Computed values

BaSr$_2$Ca$_2$O$_5$ [C2/m] was studied in DFT (PBEsol), where its volume equals 16 Å³/atom.
ordered Ta$_{0.5}$Nb$_{1.5}$Ni [Amm2] was studied in DFT (PBEsol), where its mean density of states in a window of roughly ±0.2 eV centred on E$_F$ equals 0.814 states/eV per atom.
Within r2SCAN+rVV10, chalcopyrite CdSnAs$_2$ (-1.5% biaxial strain in the (100) plane, other dimensions held) is found to have an E(ε) − E(0) of 5.071 meV/atom and an average in-plane stress (σ$_{xx}$ + σ$_{yy}$)/2 (tensile > 0) of -2.006 GPa.
Within MACE-MPA-0 (machine-learned potential), ZnAs2 [P-3m1] is found to have an ω$_{max}$(Γ) of the simulation cell of 147.9 1/cm.
Cr3Si [Pm-3n] (-2.4% biaxial strain in the (001) plane) was studied in HSE06 hybrid DFT, where its mean density of states in a window of roughly ±0.2 eV centred on E$_F$ equals 0.481 states/eV per atom, its E(ε) − E(0) equals 26.73 meV/atom and its average in-plane stress (σ$_{xx}$ + σ$_{yy}$)/2 (tensile > 0) equals -17.14 GPa.
Within HSE06 hybrid DFT, HgZnCdSe$_3$ [Cc] is found to have a cell parameter a of 7.340 Å, a length of lattice vector b of 12.76 Å, a cell length c of 7.331 Å, a mass density of 6.303 g/cc, a mean nearest-neighbour distance of 2.536 Å and a lattice angle β of the conventional cell of 109.2 °.
Fe$_6$In$_5$Pb [Immm] was studied in r2SCAN meta-GGA, where its heat of formation equals 0.1 eV atom⁻¹.
Within HSE06 hybrid DFT, SrCa$_2$LaIr [P4/mmm] is found to have a lowest ω$_{opt}$(Γ) (< 0 if imaginary) of 52.58 1/cm.
Nb [Pm-3n] was studied in DFT (PBEsol), where its mean density of states in a window of roughly ±0.2 eV centred on E$_F$ equals 1.427 states/eV per atom.
Within TPSS, LuTaO$_4$ [I4$_1$/a] (remark: doubtful: it includes the strain energy of another functional's geometry) is found to have an energy relative to the C2/c phase of 14.84 meV/atom.
YLu$_3$Zr$_2$P$_6$ [Amm2] (+0.75% biaxial strain in the (010) plane) was studied in r2SCAN+SOC, where its calculated electronic band gap equals 0.0 eV.
Within HSE06 hybrid DFT, LuTaSe$_4$ [P2/c] is found to have a lowest ω$_{opt}$(Γ) (< 0 if imaginary) of 50.03 1/cm.
Within HSE06 hybrid DFT, Cu2CdSnS2Te2 [Fmm2] (at 2 GPa) is found to have a volume of 25 Å³/atom.
Rb2Mg2AsBi [P4mm] was studied in HSE06 hybrid DFT, where its heat of formation equals -0.6 eV atom⁻¹.
Mn$_2$CoRu$_3$Sn$_2$ [Fmmm] was studied in MACE-MPA-0 (machine-learned potential), where its heat of formation equals 0.0 eV atom⁻¹.
LiRhSe$_2$ [P$\bar{3}$m1] was studied in PET-OMat-S (machine-learned potential), where its bulk modulus B equals 55 GPa.